First-principles data

formula & symmetry & system & theory & electron effective mass m* [m0] \\
\hline
MgAl$_2$Se$_2$S$_2$ & No. 81 & 2 + 2 superlattice & DFT-PBEsol & 0.39 \\